Zr3S4Te2 (P3m1, trigonal), at 1.5 GPa; r²SCAN+D3(BJ); N(E) within ~0.2 eV of EF: 0.217 states/eV per atom